DFT-r2SCAN gives the (10-11) surface of Ti2AlN (P63/mmc) (ending in half a plane of N over Al) a shift of the outer N atoms toward the vacuum, relative to the slab midplane of -0.18 Å.